Simulation summary

Q: What does r2SCAN give for K2CuPdF6 (space group I4/mmm)?
A: The hole mass (in the ab plane) is 0.94 m_e and the hole mass (along c) is 3.2 m_e.

Task: estimate the r2SCAN+rVV10 result for the rubidium lanthanum vanadium sulfide RbLaVS4 (space group P-1, No. 2).
Answer: hole mass (at 7° from b) 3.0 m_e, hole mass (at 3° from a) 4.7 m_e and hole mass (at 2° from the normal to the ab plane) 23 m_e

Task: estimate the r2SCAN+rVV10 result for the barium manganese plutonium sulfide Ba2MnPuS5 (space group Cmc2_1, No. 36).
Answer: hole mass (along c) 2.0 m_e, hole mass (along a) 5.2 m_e and hole mass (along b) 28 m_e

Task: estimate the r2SCAN+rVV10 result for the thallium indium neptunium iodide TlIn2NpI6 (space group R3, No. 146).
Answer: hole mass (in the ab plane) 1.7 m_e and hole mass (along c) 11 m_e

Q: What does r2SCAN+rVV10 give for C16H12AgClN2O4S (space group P-1, No. 2)?
A: The hole mass (at 18° from the normal to the ab plane) is 3.4 m_e and the hole mass (at 15° from a) is 12 m_e.

Q: What does r2SCAN+rVV10 give for BiISe2Sr4 (space group P2/m, No. 10)?
A: The hole mass (along b) is 0.15 m_e, the hole mass (at 13° from [101]) is 1.5 m_e and the hole mass (at 13° from [10−1]) is 2.8 m_e.

Q: What does r2SCAN give for Ag2Fe2O5Se2Sr3 (space group I4/mmm, No. 139)?
A: The hole mass (in the ab plane) is 0.61 m_e.

Q: What does r2SCAN give for BrClO2Sr2Zn (space group I4mm, No. 107)?
A: The hole mass (in the ab plane) is 0.49 m_e.